Calculated properties

Formula & Space group & Theory & Result \\
\hline
orthorhombic Mn5NiPd6 & Immm & r2SCAN meta-GGA & energy of formation -0.5 eV per atom \\
hexagonal ErAgGe & P-62m & r2SCAN meta-GGA & states at the Fermi level per eV per atom of its element (Er 5d) 0.19; states at the Fermi level per eV per atom of its element (Ag 4d) 0.015; states at the Fermi level per eV per atom of its element (Ge 4s) 0.002; states at the Fermi level per eV per atom of its element (Ge 4p) 0.069 \\